{"formula": "formation of the [Hg(OH)3]⁻ anion by H⁺ release from aqueous [Hg(OH)2(H2O)]", "xc": "LC-ωPBE-D3(BJ)/SMD//B3LYP-D4 with no outer waters and a literature proton hydration energy", "remark": "the same calculation in ωB97M-V/SMD missed its lab check; the method's mean absolute error on like measurements is 4.1 log units", "pKa value at 25 °C": 22.4}
{"formula": "reaction [Ru(H2O)6]²⁺ ⇌ [Ru(OH)(H2O)5]⁺ + H⁺ in aqueous solution", "xc": "ωB97M-V/SMD//B3LYP-D4 with 12 explicit outer waters", "remark": "this method missed its lab check; the method's mean absolute error on like measurements is 1.6 log units; a structure keeps a stray imaginary mode", "pKa value at 25 °C": 8.5, "standard-state reaction Gibbs free energy (25 °C) [kJ mol⁻¹]": 48.7}
{"formula": "solution-phase equilibrium [Ga(C4H4O6)(H2O)4]⁺ ⇄ [Ga(C4H3O6)(H2O)3] + H⁺ + H2O (solvent: water)", "case": "ligand, in any protonation state: L-tartrate", "xc": "ωB97M-V/C-PCM//B3LYP-D4 with no outer waters and a literature proton hydration energy", "remark": "the same calculation in ωB97M-V/SMD missed its lab check", "pKa value at 25 °C": -2.6}
{"formula": "H⁺ release from [Ni(H2O)6]³⁺ to form [Ni(OH)(H2O)5]²⁺ in aqueous solution", "xc": "r2SCAN-D4/SMD//B3LYP-D4 with no outer waters and a literature proton hydration energy", "remark": "the same calculation in ωB97M-V/SMD missed its lab check; the method's mean absolute error on like measurements is 4.0 log units; a ligand is largely a radical, so the oxidation state is only formal", "pKa value at 25 °C": -12.8}
{"formula": "dissociation of [MoO3(C2H3O2)(H2O)]⁻ into [MoO3(C2H3O2)(OH)]²⁻ and H⁺ in water", "case": "ligand, in any protonation state: acetate", "xc": "PBE0-D3(BJ)/SMD//B3LYP-D4 with 12 explicit outer waters", "remark": "the same calculation in ωB97M-V/SMD missed its lab check; the method's mean absolute error on like measurements is 2.2 log units; a species often fell apart among outer waters", "pKa value at 25 °C": 3.6}
{"formula": "the aqueous equilibrium [Hf(OH)4(H2O)2] ⇌ [Hf(OH)5(H2O)]⁻ + H⁺", "xc": "PBE0-D3(BJ)/SMD//B3LYP-D4 with no outer waters and a literature proton hydration energy", "remark": "the same calculation in ωB97M-V/SMD missed its lab check; the method's mean absolute error on like measurements is 4.1 log units", "pKa value at 25 °C": 10.7}
{"formula": "dissociation of [BF(OH)3]⁻ into [BOF(OH)2]²⁻ and H⁺ in water", "xc": "r2SCAN-D4/SMD//B3LYP-D4 with no outer waters and a literature proton hydration energy", "remark": "the same calculation in ωB97M-V/SMD missed its lab check; the method's mean absolute error on like measurements is 4.0 log units", "pKa value at 25 °C": 30.6}
{"formula": "the aqueous equilibrium [FeF3(H2O)3] ⇌ [FeF3(OH)(H2O)2]⁻ + H⁺", "xc": "LC-ωPBE-D3(BJ)/SMD//B3LYP-D4 with no outer waters and a literature proton hydration energy", "remark": "the same calculation in ωB97M-V/SMD missed its lab check; the method's mean absolute error on like measurements is 4.1 log units", "pKa value at 25 °C": 7.9}
{"formula": "acid dissociation [Co(NH3)3(H2O)3]²⁺ ⇌ [Co(NH3)3(OH)]⁺ + 2 H2O + H⁺ in water", "xc": "ωB97M-V/C-PCM//B3LYP-D4 with no outer waters and a literature proton hydration energy", "remark": "the same calculation in ωB97M-V/SMD missed its lab check", "pKa value at 25 °C": 6.8}
{"formula": "reaction [Y(OH)2(H2O)5]⁺(aq) ⇌ [Y(OH)3(H2O)4](aq) + H⁺(aq)", "xc": "ωB97M-V/C-PCM//B3LYP-D4 with no outer waters and a literature proton hydration energy", "remark": "the same calculation in ωB97M-V/SMD missed its lab check", "pKa value at 25 °C": 9.8}
{"formula": "aqueous-phase deprotonation reaction C5H10NO4⁺ → C5H9NO4 + H⁺", "case": "ligand, in any protonation state: L-glutamate", "xc": "PBE0-D3(BJ)/SMD//B3LYP-D4 with no outer waters and a literature proton hydration energy", "remark": "the same calculation in ωB97M-V/SMD missed its lab check; the method's mean absolute error on like measurements is 3.8 log units", "pKa value at 25 °C": 2.8}
{"formula": "the aqueous equilibrium [MnF2(H2O)4] ⇌ [MnF2(OH)(H2O)]⁻ + 2 H2O + H⁺", "xc": "PBE0-D3(BJ)/SMD//B3LYP-D4 with no outer waters and a literature proton hydration energy", "remark": "the same calculation in ωB97M-V/SMD missed its lab check; the method's mean absolute error on like measurements is 4.1 log units", "pKa value at 25 °C": 11.6}
{"formula": "formation of the [Hf(C6H4O2)(OH)3(H2O)]⁻ anion by H⁺ release from aqueous [Hf(C6H4O2)(OH)2(H2O)2]", "case": "ligand, in any protonation state: catecholate", "xc": "ωB97M-V/C-PCM//B3LYP-D4 with no outer waters and a literature proton hydration energy", "remark": "the same calculation in ωB97M-V/SMD missed its lab check", "pKa value at 25 °C": 2.5}
{"formula": "reaction [Ca(H2PO4)(H2O)7]⁺(aq) ⇌ [Ca(HPO4)(H2O)7](aq) + H⁺(aq)", "case": "ligand, in any protonation state: phosphate", "xc": "ωB97M-V/SMD//B3LYP-D4 with 12 explicit outer waters", "remark": "this method missed its lab check; the method's mean absolute error on like measurements is 1.6 log units", "pKa value at 25 °C": 0.6, "standard-state reaction Gibbs free energy (25 °C) [kJ mol⁻¹]": 3.5}
{"formula": "formation of the [ZnCl2(OH)(H2O)]⁻ anion by H⁺ release from aqueous [ZnCl2(H2O)2]", "xc": "ωB97M-V/C-PCM//B3LYP-D4 with no outer waters and a literature proton hydration energy", "remark": "the same calculation in ωB97M-V/SMD missed its lab check", "pKa value at 25 °C": 6.4}
{"formula": "reversible dissociation of C10H16N2O8(aq) to C10H15N2O8⁻(aq) and H⁺(aq)", "case": "ligand, in any protonation state: ethylenediaminetetraacetate", "xc": "PBE0-D3(BJ)/SMD//B3LYP-D4 with no outer waters and a literature proton hydration energy", "remark": "the same calculation in ωB97M-V/SMD missed its lab check; the method's mean absolute error on like measurements is 3.8 log units", "pKa value at 25 °C": 4.4}